Simulation summary

Ca₂Ir₃V (P6₃/mmc, #194), substitutional molybdenum impurity at the vanadium site (Mo_V), site fraction 1/6 / MS-B86bl / density of states within about 0.4 eV of the Fermi level: 0.711 states/eV per atom
NiSb₂ (Pa-3, #205) / BEEF-vdW / density of states within about 0.4 eV of the Fermi level: 0.388 states/eV per atom
CNb₂ (P-3m1, #164), substitutional lead impurity at the niobium site (Pb_Nb), site fraction 1/18 / optB88-vdW / density of states within about 0.4 eV of the Fermi level: 0.460 states/eV per atom
Fe₃Ni₂Pd₂Pt (Cm, #8), neutral nickel vacancy defect (Vac_Ni), supercell of 32 atoms / DFT-PBEsol / density of states within about 0.4 eV of the Fermi level: 0.896 states/eV per atom / spin polarisation near the Fermi level: -52.01 % / net spin moment of the cell: 43.15 μB / largest spin moment on one atom: 3.056 μB
L12 Pt₃Sn (Pm-3m, #221), substitutional lead impurity at the tin site (Pb_Sn), site fraction 1/8 / DFT-PBEsol / density of states within about 0.4 eV of the Fermi level: 0.343 states/eV per atom
Zr6C2N (P-31m) / DFT-r2SCAN (remark: doubtful: the cell's symmetry or starting geometry may have kept it from a lower structure) / density of states within about 0.4 eV of the Fermi level: 0.756 states/eV per atom
AlNb₂Ta₂V (C2/m, #12) / DFT-PBEsol / density of states within about 0.4 eV of the Fermi level: 0.962 states/eV per atom / energy of mixing from Nb2V3Al and Nb2Ta3Al in the R-3m structure: -6.679 meV/atom
CaRhGa3 (I4mm) / DFT (LDA) / density of states within about 0.4 eV of the Fermi level: 0.479 states/eV per atom
Pt₅S₄Se₆ (P-3m1, #164), neutral sulfur vacancy defect (Vac_S) (site 2 of 2), supercell of 45 atoms / rVV10 / density of states within about 0.4 eV of the Fermi level: 0.268 states/eV per atom
MoTa₂V₃ (R-3m, #166), neutral antisite tantalum on the vanadium sublattice (Ta_V), supercell of 24 atoms / DFT-HSE06 / density of states within about 0.4 eV of the Fermi level: 0.417 states/eV per atom
Pd₄SiSr (Pmma, #51), neutral palladium vacancy defect (Vac_Pd) (site 1 of 3), supercell of 24 atoms / OFR2 / density of states within about 0.4 eV of the Fermi level: 0.353 states/eV per atom
GaNRuSr₂ (P4/mmm, #123), neutral antisite nitrogen on the gallium sublattice (N_Ga), supercell of 30 atoms / DFT-HSE06 / density of states within about 0.4 eV of the Fermi level: 0.391 states/eV per atom
Li₂N₂U (P-3m1, #164), neutral lithium vacancy defect (Vac_Li), supercell of 30 atoms / SCAN+rVV10 / density of states within about 0.4 eV of the Fermi level: 0.771 states/eV per atom / spin polarisation near the Fermi level: 95.24 % / net spin moment of the cell: 11 μB / largest spin moment on one atom: 1.843 μB
Ba2Au (I41/amd), Zn substituting for Au, 1 in 8 / SG4 / density of states within about 0.4 eV of the Fermi level: 0.963 states/eV per atom
V5Ru6Si (Cmmm), neutral V vacancy (next to 8 Ru), 36-atom cell / DFT-PBEsol / density of states within about 0.4 eV of the Fermi level: 0.930 states/eV per atom
CCrFe₂Ga (P4/mmm, #123) / r2SCAN+rVV10 / density of states within about 0.4 eV of the Fermi level: 0.670 states/eV per atom / spin polarisation near the Fermi level: -30.33 % / largest spin moment on one atom: 2.198 μB
Hf7TiC8 (C2/m), Sc substituting for Hf (site 4 of 4), 14.3% Sc / DFT (LDA) / density of states within about 0.4 eV of the Fermi level: 0.195 states/eV per atom
Mn3FeS6 (R-3), Ti substituting for Mn (site 1 of 2), 1 in 9 / DFT-r2SCAN / density of states within about 0.4 eV of the Fermi level: 0.592 states/eV per atom / spin polarisation near the Fermi level: 28.21 % / net spin moment of the cell: 41.48 μB / largest spin moment on one atom: 4.018 μB
GeNi₃PdRu₂Si₂ (Amm2, #38) / OFR2 / density of states within about 0.4 eV of the Fermi level: 0.589 states/eV per atom / energy of mixing from Pd3Ni3GeSi2 and Ru3Ni3GeSi2 in the P-62m structure: 23.00 meV/atom
In₅MgNi (P4/mmm, #123) / DFT-PBEsol / density of states within about 0.4 eV of the Fermi level: 0.435 states/eV per atom
rock-salt PY (Fm-3m, #225), substitutional tellurium impurity at the phosphorus site (Te_P), site fraction 1/16 / LAK / density of states within about 0.4 eV of the Fermi level: 0.108 states/eV per atom
Au₃Ga₄La₂Zn (P-4m2, #115), neutral antisite lanthanum on the gold sublattice (La_Au) (4-fold site), supercell of 30 atoms / DFT-r2SCAN / density of states within about 0.4 eV of the Fermi level: 0.421 states/eV per atom
InCoTiS3 (P21/m) / DFT-r2SCAN / density of states within about 0.4 eV of the Fermi level: 0.286 states/eV per atom / spin polarisation near the Fermi level: -39.05 % / largest spin moment on one atom: 1.723 μB
TiW₇ (Im-3m, #229) / vdW-DF-cx / density of states within about 0.4 eV of the Fermi level: 0.450 states/eV per atom